melilite-type Sr2Ga2GeO7 by r2SCAN+rVV10 -> average volume per atom 14.3 Å³ per atom
CaCeReH6 (calcium cerium rhenium hydride) [F-43m] by r2SCAN -> modulus of rigidity 43 GPa, Young modulus 107 GPa
Hg4CdTeSe4 [I-4] by HSE06 -> theoretical minimum direct band gap 0.12 eV, volumetric mass density 7.40 g/cm^3, energy relative to the most stable decomposition products 8 meV per atom
Gd2Mo3O12 (gadolinium molybdenum oxide) [C2/c] by r2SCAN+U -> surface V_O formation energy 3.69 eV
La-Cu-Ga compound La2Cu5Ga3 [Ibam] by r2SCAN -> lowest E_f (antisite pair) 0.07 eV
kravtsovite (PdAg2S), (010) slab by r2SCAN -> specific surface energy 0.72 J m-2
Sr2CdWO6 [P21/c], (10-1) surface by r2SCAN (remark: perhaps lowered by a distortion) -> specific surface energy 1.04 J m-2
Ba3Bi2Se6 (barium bismuth selenide) [C2/m] by r2SCAN -> net magnetization 0.00 μB/atom